Computed values

## Nb on Mo's site beside N on S's site in free-standing monolayer 2H-MoS2
HSE06 results
remark: such sites, shapes and spins missed their lab check
distance from the N atom to its nearest neighbour, Mo (charge -2): 1.99 Å
Bader charge of the N atom (charge -2): -1.24 e

## N interstitial inside the layer of free-standing monolayer 2H-MoSe2
HSE06 results
remark: the same atoms are lower as another defect; such sites, shapes and spins missed their lab check
distance from the N atom to its nearest neighbour, Mo (charge -1): 1.94 Å
Bader charge of the N atom (charge -1): -1.24 e